Simulation summary

| Formula | Symmetry | System | Method | Result |
|---|---|---|---|---|
| InGaNAs | P3m1 | - | PBE | bulk modulus B0 66 GPa |
| Pt3S2Se4 | P-3m1, #164 | -1.5% [11-20] uniaxial strain | PBE+D3(BJ) | total energy per atom referenced to zero strain 1.855 meV atom⁻¹; applied uniaxial stress (σ > 0 for tension) -2.094 GPa |